Computed values

## KLaTe2(10-14)/SrTe(100) heterojunction
r2SCAN+rVV10 with HSE06 band edges results
valence band offset of KLaTe2 with respect to SrTe: 0.0654 eV
conduction band offset of KLaTe2 with respect to SrTe: -0.173 eV

## K(110) on HfO2(210) (polar orthorhombic hafnia structure)
r2SCAN+rVV10 results
interface spacing: 1.65 Å